DFT results

Formula	System	Functional	Remark	Result
initially bare amorphous HfO2, then modified (O replaced by 2 F: 2.5 per nm²)	recoil ejection of HfF from the surface, kick along the outward normal to the group HfF as a whole with ligands that it shared with its neighbours, which has 3 Hf-O, 3 Hf-F and 1 F-Hf bonds to the surface and whose Hf lies 2.83 Å below the highest atom, 1.19 nm² cell at 0 K	PBEsol on r2SCAN geometries	not checked against measurements; a learned potential made the glass	unrelaxed removal energy of neutral HfF (all atoms fixed) 20.92 eV
(111)-oriented copper with 4.6 × 10¹⁴ nitrogen atoms/cm² added to its bare surface	recoil ejection of N from the surface, kick along the outward normal to the N atom, which has 4 N-Cu bonds to the surface and lies 0.03 Å below the highest atom, 0.66 nm² cell at 0 K	PBEsol on r2SCAN geometries	the same calculation in r2SCAN missed its lab check on differences between elements' cohesive energies	energy cost of removing a neutral nitrogen atom with all atomic positions fixed 5.62 eV